We ran DFT (PBEsol) on RhPdO₂ delafossite (-1.6% strain applied along the [0001] axis) and found that its density of states within about 0.2 eV of the Fermi level is 0.163 states/eV per atom, its mean Fermi velocity is 5.399 10⁵ m/s, its energy relative to the unstrained cell is 2.777 meV/atom and its uniaxial stress, positive in tension is -4.635 GPa.
We ran OFR2 on HfTiAsB (space group P63mc) and found that its density of states within about 0.2 eV of the Fermi level is 0.324 states/eV per atom.